thermal ALD of Pt on Pt(111) from Pt(CH3)2(CO)2, then O2, then CH3OH (doses: 10 Pa for 2 s then 100 Pa for 10 s then 100 Pa for 10 s, with 5 s purges) was studied in a mean-field microkinetic model on r2SCAN+rVV10//rev-vdW-DF2 (worse than guessing on published processes) (remark: this model missed its lab check; the model has no sink for the precursor's carbon, so any that stays limits growth; saturation is unsure, as dense layers rebuild the surface; self-limited growth), where its net Pt GPC at 400 °C equals 5.3 atoms/nm².